Simulation summary

Q: What does RPBE on r2SCAN geometries give for dissolved V in Ti2N [P42/mnm] (rich limits set by the pure elements or spontaneous vacancies, ignoring other compounds) (remark: not checked against measurements)?
A: The Q_int (equilibrium, Ti-rich, from the most stable site) is 4.34 eV and the Q_int (equilibrium, N-rich, from the most stable site) is 6.12 eV.

Q: What does r2SCAN+rVV10//rev-vdW-DF2 give for the formation of 2 NH2* from N2H4* on Ru(10-15) at a precoverage of 5.9 C2H5 nm⁻² (surface cell area 1.35 nm²) (remark: the same calculation in rev-vdW-DF2 missed its lab check on clean surfaces' barriers; the layer has a lower arrangement that the search missed; the layer rearranges into a higher form than its reference, and a lower one may exist; the search may have missed a lower arrangement of the layer)?
A: The reaction barrier measured from the adsorbed reactant is 0.84 eV, the activation barrier for the back reaction starting from separately adsorbed products is 3.24 eV and the E_TS(covered) − E_TS(clean), both relative to the gas phase is 1.54 eV.

Q: What does r2SCAN ΔSCF on r2SCAN+rVV10 geometries give for a surface Pt atom (bonded to 9 Pt, and to Zn of the adsorbate; level with the adsorbate-free surface's top heavy atom; one of 3 alike) beside the adsorbed product of the step ZnEt2 → ZnEt* + Et* on bare Pt(111) (coverage 0.94 per nm²) (remark: its lab check passed, but had no case like this; the program warned about the relaxation's electronic state; the product may have lower forms)?
A: The Pt 4f7/2 binding energy (referenced to the Fermi level, calibrated to one measured line) is 70.89 eV, the XPS chemical shift of Pt 4f7/2 from the substrate component is -0.17 eV, the Pt 4f7/2 CLS in the initial-state approximation, relative to the substrate peak is -0.39 eV and the Pt 4f7/2 core-level shift from the substrate line (final-state part only) is 0.22 eV.

Q: What does r2SCAN+rVV10 give for the band of the rock of CH3 bonded to Si (mixed with the rock of CH3 bonded to Si and W; the lower in wavenumber of 2 such; one mode per cell) at the reacting site after the step SiMe3(NMe2) → SiMe3* + NMe2* on adsorbate-free W(110) (cell area 1.1 nm²) (remark: the product may have lower forms)?
A: The contrib. of named motion to band is 67 %.

Q: What does DFT-r2SCAN give for a Si dangling bond (backed by three O) with Sb in place of the Si near the interface of SiO2 on Si0.5Ge0.5(001) strained to Si (3.2 Å into the amorphous SiO2 from interface 2) (remark: one site in one model; shallow levels aren't counted)?
A: The charge state stable throughout the band gap of Si0.5Ge0.5 is 0.00 e.

Task: estimate the DFT-r2SCAN result for O incorporated on the P sublattice paired with N incorporated on the P sublattice in GaP (charge +1, Cs symmetry, atom: the defect's N, with 4 Ga as neighbours).
Answer: ω_E (stiffest axis, all other atoms clamped) 531 cm-1, Einstein wavenumber along the intermediate principal axis (all other atoms fixed) 449 cm-1 and ν̃_E (softest axis, all other atoms fixed) 418 cm-1

Q: What does r2SCAN+rVV10//rev-vdW-DF2 give for the reaction Ni(iPr-amd)2* → Ni(iPr-amd)* + iPr-amd* on Al/Ni-terminated NiAl(110) precovered with 8.5 H per nm² (1.64 nm² cell, iPr-amd: N,N'-diisopropylacetamidinate) (remark: the same calculation in rev-vdW-DF2 missed its lab check on clean surfaces' barriers; the barrier may be far too high, as the path may not begin at the reactant's lowest pose; the surface itself rearranges; any barrier to entering the layer is left out; DFT didn't follow the whole path)?
A: The transition-state energy referenced to the vapour-phase reactant is -1.12 eV.

Q: What does DFT-r2SCAN give for a Ga atom (bonded to 4 O; 2.97 Å from the defect) at interstitial H (charge -1; as H on metal; nearest metals Ga at 1.5 Å, Ga at 2.4 Å, Ga at 2.6 Å, Ga at 3.0 Å and Ga at 3.1 Å) in non-crystalline Ga-Zn oxide of metal composition Ga:Zn = 5:1 (remark: not checked against measurements; a learned potential made the glass; usually not the lowest form at this charge; without the cell's charged background, about 0.2 eV higher per unit of positive charge; with the core hole its sign may differ)?
A: The initial-state gallium 1s core-electron binding energy minus its mean value in the film without defects is -0.27 eV and the initial-state ΔBE(Ga 1s) vs. the same atom without the defect is -0.11 eV.

Q: What does PBEsol on HSE06 geometries give for a substitutional Zn atom paired with a substitutional Se atom in Si (charge +1, spin 1/2, about Cs symmetry, nucleus: Si with 3 Si at 2.32 to 2.35 Å and 1 Zn at 2.40 Å, with the most spin, mean of 2 alike) (remark: probably depends on the cell's size; the isotropic part lacks core polarization)?
A: The isotropic HFCC of ²⁹Si is -31.5 MHz and the axial spin-dipolar term b of the ²⁹Si A-tensor (A∥ = a_iso + 2b) is -12.2 MHz.

Q: What does transition-state theory on HSE06-D3(BJ)//r2SCAN+rVV10 with a ωB97M-V cluster correction give for the reaction Si-O-H* + Sn(NMe2)4 → Si-O-Sn(NMe2)3* + HNMe2 (next cycle's ligand exchange; following O-H* + SiCl4 → O-SiCl3* + HCl and then O-SiCl3* + H2O → O-SiCl2(OH)* + HCl and then O-SiCl2(OH)* + H2O → O-SiCl(OH)2* + HCl and then O-SiCl(OH)2* + H2O → O-Si(OH)3* + HCl; the grafted Si is bonded to one O of the surface) on OH-terminated α-cristobalite SiO2(101) with 4.9 OH nm⁻² as single silanols (1.63 nm² supercell) (remark: r2SCAN+rVV10 missed its lab check on barriers)?
A: The log10 of the first-order rate constant in s⁻¹ for barrier crossing from the adsorbed state at 100 °C is 7.9, the log10 of the first-order rate constant in s⁻¹ for barrier crossing from the adsorbed state at 200 °C is 9.0, the log10 of the first-order rate constant in s⁻¹ for barrier crossing from the adsorbed state at 300 °C is 9.6 and the log10 of the first-order rate constant in s⁻¹ for barrier crossing from the adsorbed state at 400 °C is 10.1.

Q: What does r2SCAN with semicore states give for an O atom (bonded to 4 In and 1 Zn at 2.08 to 2.42 Å) in amorphous In-Zn oxide (In:Zn = 2:1) (defect-free, quenched sample 5) (remark: such values missed their lab check; a learned potential made the glass)?
A: The ¹⁷O QCC (C_Q) is 2.53 MHz.

Task: estimate the r2SCAN on HSE06 geometries result for Sc incorporated on the Al sublattice paired with Ca incorporated on the Al sublattice in AlN (charge +1, spin 1, about Cs symmetry, nucleus: Al with 4 N at 1.85 to 1.94 Å, 1.94 Å from the atom with the most spin, mean of 2 alike).
Answer: ²⁷Al quadrupolar coupling constant 8.79 MHz and Voronoi atomic spin population ρ -0.003 electrons

Task: estimate the r2SCAN+rVV10 result for the reaction 1/2 F2(g) → F(surface) on initially clean Au(111) after adsorption of 1.1 F atoms per nm² (0.87 nm² surface cell) (remark: this method missed its lab check).
Answer: coverage-averaged reaction energy, 0 → this coverage -2.04 eV

Q: What does r2SCAN ΔSCF on r2SCAN+rVV10 geometries give for a surface In atom (bonded to 5 O, and to O of the adsorbate; 1.2 Å below the adsorbate-free surface's top heavy atom; one of 2 alike) beside intact adsorbed hexafluoroacetylacetone (enol) on bare bixbyite In2O3(111) (coverage 0.56 per nm²) (remark: its lab check passed, but had no case like this; its calibration, in a metal, may not carry over)?
A: The In 3d5/2 BE (vs. E_vac of the adsorbate-free surface, one-point calibration to experiment) is 449.51 eV.

Q: What does optB86b-vdW on r2SCAN geometries give for rhenium impurity atoms dissolved in ScAl [Pm-3m, cubic] (chemical potentials bounded by the elemental phases or spontaneous vacancy formation, competing compounds not considered) (remark: the same calculation in r2SCAN missed its lab check; this route is in doubt)?
A: The equilibrium E_a for Sc-vacancy-assisted diffusion from the ground-state site, Sc-rich is 5.20 eV and the equilibrium activation energy Q for diffusion via Sc vacancies in the Al-rich limit, measured from its lowest-energy site is 2.34 eV.

Q: What does G0W0@ωB97X-D3(BJ)//ωB97X-D3(BJ) give for gaseous IrMeCl3 (name: trichloro(methyl)iridium) (remark: not checked against measurements)?
A: The negative of the energy of occupied level 19 relative to vacuum, counted from the highest, degenerate levels grouped is 25.3 eV.

Q: What does r2SCAN+rVV10 on rescaled rev-vdW-DF2 geometries give for In_Si in NiSi(010) (Ni/Si-terminated, site depth 1.6 Å) (lattice parameters b < a < c) (remark: the same calculation in rev-vdW-DF2 missed its lab check on pure metals; metastable, as a structure with a displaced host atom lies lower)?
A: The ΔE_sub (In from InH3(g) − 3/2 H2(g), Si to Si(s)) is -0.56 eV and the energy of segregation from the corresponding site 5.0 Å deep to this site (negative if favorable) is 0.08 eV.

Q: What does r2SCAN+rVV10 give for a cluster of 6 Pd atoms on the bare RuO2(110) surface (lowest-energy structure found, unreacted with the surface) (remark: this method missed its lab check; the slab's magnetism may be an artefact)?
A: The per-atom dissociation energy of the supported cluster into isolated adatoms is 0.80 eV, the dissociation energy for loss of one atom as an isolated adatom is 0.55 eV, the cluster binding energy per atom with respect to atoms in vacuum (> 0 if bound) is 3.41 eV, the binding energy relative to separate adsorbed clusters of 4 and 2 atoms (positive if bound) is 1.41 eV and the binding energy relative to separate adsorbed clusters of 3 and 3 atoms (positive if bound) is 1.53 eV.

Q: What does rev-vdW-DF2 give for the reaction CH2C(CH2)NC* → CH2CCH2* + CN* on Ni-terminated δ-Ni2Si(100) (axes b < a < c) precovered with 8.6 SiCl per nm² (surface cell area 1.05 nm²) (remark: this method missed its lab check on clean surfaces' barriers; the layer has a lower arrangement that the search missed; the layer rearranges into a higher form than its reference, and a lower one may exist)?
A: The reaction barrier measured from the adsorbed reactant is 1.42 eV.

Q: What does PBEsol ΔSCF on r2SCAN+rVV10 geometries give for a Cl atom (in Cl2Ga; bonded to Ga) of reacted GaCl3 (split into Cl2Ga (on Ir) and Cl (on Ir)) on Ir(111) with one fcc-bound O atom per four top-layer Ir atoms (2×2 periodicity) (adsorbate coverage of 0.98 per nm²) (remark: its lab check passed, but had no case like this; other products may be lower)?
A: The Cl 2p3/2 binding energy (referenced to the Fermi level, calibrated to one measured line) is 198.14 eV.

Task: estimate the optB86b-vdW on r2SCAN geometries result for Sb migration by the interstitial mechanism in WSi2 [I4/mmm] (remark: not checked against measurements; may not be converged with the cell's size).
Answer: dissolution energy of Sb at the rate-limiting saddle point (reference: bulk antimony) 11.25 eV

Task: estimate the PBEsol on HSE06 geometries result for an As dangling bond (backed by one As, one Ga and one In) with O in place of the As (charge -2; 1.6 Å into the In0.5Ga0.5As from the interface; nearest its centre are O at 0.0 Å, Ga at 1.8 Å and In at 2.0 Å) in a stack of Al2O3 on As-terminated In0.5Ga0.5As(001) (remark: atoms' shifts narrowly missed their lab check; one small model of the interface; the alloy is an ordered stand-in; includes a wider rearrangement of the stack).
Answer: defect-induced O 1s BE shift in the initial-state approximation (one atom, 4.3 Å from the defect center) -0.37 eV, defect-induced Al 2p BE shift in the initial-state approximation (one atom, 4.3 Å from the defect center) -0.47 eV, defect-induced Ga 2p BE shift in the initial-state approximation (one atom, 4.3 Å from the defect center) -0.38 eV and defect-induced In 3d BE shift in the initial-state approximation (one atom, 4.4 Å from the defect center) -0.22 eV

Task: estimate the TASK on r2SCAN geometries result for bulk AlSb (F-43m) in which Ge substitutes for 6.25% of the Sb (N_Ge = 1.1×10²¹ cm⁻³) (neutral dopants in a periodic supercell, lattice constants fixed at the undoped r2SCAN+rVV10 values, without SOC) (remark: not checked against measurements).
Answer: ε_v − ε_F for the undoped host with a jellium background at matched hole concentration 0.283 eV

Task: estimate the DFT-r2SCAN result for an O atom (bonded to 1 In and 3 Zn; 3.96 Å from the defect) at interstitial H (charge +1; as a hydroxyl; nearest metals Zn at 2.4 Å, Zn at 2.4 Å, Zn at 2.6 Å, Zn at 2.6 Å and In at 2.7 Å) in amorphous In-Zn oxide (In:Zn = 1:5) (remark: such values missed their lab check; a learned potential made the glass; the sign means little, as η is near 1).
Answer: ¹⁷O QCC (C_Q) -2.15 MHz and EFG asymmetry parameter η 0.97

Task: estimate the DFT-HSE06 result for aluminum and hydrogen co-doped monoclinic ZrO2 (P21/c) with cation-site and anion-site dopant fractions of 3.12% and 1.56% respectively (stress-free, Zr31AlO63H SQS supercell, one configuration) (remark: not checked against measurements).
Answer: theoretical E_g (counting any defect levels) 5.2 eV

Task: estimate the transition-state theory with Eckart tunneling on ωB97M-V//ωB97X-D3(BJ) result for the gas-phase protolysis SiH3N(CH3)2 + (CH3)2NNH2 → SiH3NHN(CH3)2 + HN(CH3)2 (remark: this method missed its lab check on rates).
Answer: log₁₀ reaction probability per collision (100 °C, high-pressure limit) -19.4, log₁₀ reaction probability per collision (200 °C, high-pressure limit) -16.9, log₁₀ reaction probability per collision (300 °C, high-pressure limit) -15.1 and log₁₀ reaction probability per collision (400 °C, high-pressure limit) -13.9

Q: What does RPBE//r2SCAN+rVV10 give for the reaction TiCl4 → TiCl3* + Cl* (dissociative adsorption) on bare Cu2O(111) (1.24 nm² cell) (remark: r2SCAN+rVV10 missed its lab check on barriers; other bonds change too)?
A: The E_a (from the adsorbed state) is 0.35 eV, the E(TS) − E(separated reactants) is -0.96 eV and the reverse barrier height is 0.03 eV.

Task: estimate the DFT (LDA) result for a parallel bilayer of GaS sliding from AbbA BccB to AbbA CaaC stacking (under a vertical pressure of 4 GPa, sites lettered from the bottom, anions in capitals) (remark: the same calculation in r2SCAN+rVV10 missed its lab check).
Answer: shear soliton width (Frenkel-Kontorova model) 2.34 nm

Q: What does DD-PBE0 give for H_i in a-In-Ga-Zn-O (In:Ga:Zn = 1:1:2) (E_F at CBM, ½H2 as reference state, 162-atom structure no. 4) (remark: a learned potential made the glass; the activation energy is too high, to judge by measurements)?
A: The formation energy of the most stable site plus percolation barrier for migration, charge +1 is 0.57 eV.

Task: estimate the DD-PBE0 result for Ti substituting for Hf at the (011) twin boundary in monoclinic HfO2 (q = 0, areal solute density of 1 per 1.13 nm²) (remark: not checked against measurements).
Answer: segregation energy at the most stable site, relative to a substitutional site in bulk HfO2 (negative = favorable segregation) -0.46 eV

Q: What does PBE0-D3(BJ)//ωB97X-D3(BJ) give for the gas-phase protolysis MnCp2 + CH3C(O)OH → Mn(CH3C(O)O)Cp + CpH (remark: the same calculation in ωB97M-V missed its lab check on transition metals' reaction enthalpies; a ground state's spin is unsure)?
A: The ΔH_rxn at 298 K is -30.0 kJ mol⁻¹.

Q: What does TASK on r2SCAN+rVV10 geometries give for F-doped 2H-MoSe2 (P63/mmc, 6.25% of Se sites substituted, 2.0×10²¹ cm⁻³) (bulk layered, fixed cell of the undoped crystal (r2SCAN+rVV10), periodic neutral dopants, mirror-only m site, SOC excluded) (remark: not checked against measurements; another form is close in energy, and other methods may prefer it)?
A: The K→H conduction valley energy at fraction 0.25 relative to the conduction band edge (undoped host) is 0.033 eV, the variation with doping of E_c − E_CBM for the valley at 0.25 of the way from K to H is -0.115 eV, the depth of the K valence valley below the VBM, undoped host is 0.329 eV and the doping-induced change in the energy separation between the valence band maximum and the valence valley at K is 0.005 eV.